DFT results

- monoclinic B2O6ScTi (P21/c), elements: Sc and Ti: hybrid DFT (HSE06) energy of the cheapest swap of Sc and Ti 0.06 eV